Calculated properties

cubic TiTa3 (space group Fm-3m, no. 225) was studied in r2SCAN, where its bulk modulus equals 168 GPa.

Within r²SCANh, Mg9Cd7O16 (space group P-1) (no spin) is found to have a volume of 10.9 Å³/atom.

Within r2SCAN, a dilute Mo impurity in trigonal Sc15MoC8 (space group P3m1, no. 156) is found to have a heat of solution of the dopant of 0.70 eV, a heat of solution of the dopant at saturation of 0.70 eV, a change of volume by one atom of the dopant of -9.8 Å³ and a binding energy of the dopant with a vacancy of -0.57 eV.

hexagonal Ga4GeC4 (space group P63mc, no. 186) was studied in HSE06, where its theoretical band gap equals 1.51 eV.

Within r²SCAN, with a whole hole, trigonal ZnHfN2 (space group P3m1, no. 156) (element: N, hole: whole) is found to have a first inflection of the N K edge with a whole hole of 397.7 eV, a first peak of the N K edge with a whole hole of 399.9 eV, a cross-section at the first peak of the N K edge with a whole hole of 1.521 Mb and a tallest peak of the N K edge with a whole hole of 404.4 eV.

Within r2SCAN, a neutral zinc-site vacancy (V_Zn) in orthorhombic Zn2TaN3 (space group Cmc21, no. 36) (zinc-rich environment) is found to have a formation energy of 5.03 eV.

Within r²SCAN+rVV10, orthorhombic CsLaCdTe3 (space group Cmcm, no. 63) is found to have a formation energy of -1.37 eV/atom.

double perovskite Sr2CrNbO6 was studied in r2SCAN, where its formation energy equals -3.09 eV/atom.

Interstitial B in Ti4GeSi7 (space group I212121) was studied in r2SCAN (remark: sensitive to the k-mesh), where its binding energy of one added B atom equals -0.70 eV.

Within r2SCAN, a (111)-oriented monoclinic SrSiP2 surface (space group C2/c, no. 15) is found to have a surface energy of 0.69 J/m2.

Within r²SCAN+rVV10, orthorhombic Rb2CrF8 (space group Pnma, no. 62) is found to have a formation energy of -2.47 eV/atom.

FeGa2F9 (space group P-3m1) was studied in HSEsol, where its formation energy equals -2.76 eV/atom.